| Compound | Case | Method | Remark | O 1s binding energy (referenced to the vacuum level of the adsorbate-free surface, calibrated to one measured line) [eV] | O 1s BE shift from the substrate signal [eV] | Initial-state contribution to the O 1s core-level shift relative to the substrate peak [eV] | Final-state term of ΔEB(O 1s) relative to the substrate peak [eV] |
|---|---|---|---|---|---|---|---|
| low-cristobalite SiO2 (101) facet terminated by single silanols at 4.9/nm² | surface O atom (bonded to Si, and to Si of the adsorbate; 0.3 Å below the adsorbate-free surface's top heavy atom) beside the adsorbed product of the step O-Si(OEt)3* → O-SiH(OEt)2* + MeCH=O (earlier: Si(OEt)4 binds at O-H and loses OEt as EtOH), surface concentration Γ = 0.61 nm⁻² | r2SCAN ΔSCF on r2SCAN+rVV10 geometries | its lab check passed, but had no case like this; the product may have lower forms | 538.16 | 0.18 | 0.20 | -0.02 |